According to r2SCAN+U+rVV10, C3H9Cl3MnN2O2 [Pca21] has a largest spin moment within a sphere of 4.27 μB, a mean spin splitting in the top 1 eV of filled states of 0.002 eV, a mean spin splitting in the bottom 1 eV of empty states of 0.004 eV and a best other order less best altermagnet of 0.0 meV per magnetic atom.